First-principles data

1. Tl₂WO₆ [No. 150]: r2SCAN D_calc 9.56 g/cm3, energy above the lowest-energy combination of other phases 37 meV per atom, atomisation energy per atom 4.67 eV/atom
2. TiTaAl₂ [No. 123]: OFR2 D_calc 7.34 g/cm3, total DOS at the Fermi energy 0.57 per eV per atom
3. defect chalcopyrite ZnGa₂Se₄: r2SCAN+rVV10 D_calc 5.21 g/cm3, energy above the lowest-energy combination of other phases -28 meV per atom, atomisation energy per atom 3.41 eV/atom [experiment: density 5.21 g/cm³ (defect chalcopyrite, structure uncertain)]
4. HfTi₂C₂ [No. 164]: r2SCAN D_calc 7.56 g/cm3, energy above the lowest-energy combination of other phases 71 meV per atom, atomisation energy per atom 7.03 eV/atom, total DOS at the Fermi energy 0.64 per eV per atom
5. Si₂₄O₄₈(O₂) [No. 160]: r2SCAN D_calc 1.46 g/cm3, energy above the lowest-energy combination of other phases 23 meV per atom, atomisation energy per atom 6.35 eV/atom
6. ScS [No. 160]: r2SCAN D_calc 3.58 g/cm3, energy above the lowest-energy combination of other phases 40 meV per atom, atomisation energy per atom 5.56 eV/atom, total DOS at the Fermi energy 0.22 per eV per atom [experiment: ScS (NaCl type, Fm-3m): density 3.66 g/cm³ (298 K)]
7. Fe₂Co₇Al₆ [No. 166]: r2SCAN D_calc 6.36 g/cm3, energy above the lowest-energy combination of other phases 117 meV per atom, atomisation energy per atom 4.61 eV/atom, total DOS at the Fermi energy 0.36 per eV per atom
8. HfTcSi₂ [No. 55]: r2SCAN D_calc 9.02 g/cm3, energy above the lowest-energy combination of other phases 52 meV per atom, atomisation energy per atom 6.21 eV/atom, total DOS at the Fermi energy 0.53 per eV per atom